At the PBEsol ΔSCF on r²SCAN+rVV10 geometries level, a surface Ni atom (bonded to 4 Si, and to Cl of the adsorbate; 0.2 Å above the adsorbate-free surface's top heavy atom) beside intact adsorbed TaCl5 on clean NiSi(010) surface (indexed in Pnma with b as the shortest axis) (adsorbed at a surface density of 0.89 × 10¹⁴ per cm²) (remark: its lab check passed, but had no case like this; the thin slab distorts; the surface is metastable, as it has a lower form; at best metastable, as a reacted form is lower) shows a core-level Ni 2p3/2 binding-energy shift (relative to the substrate's own line) of -0.78 eV.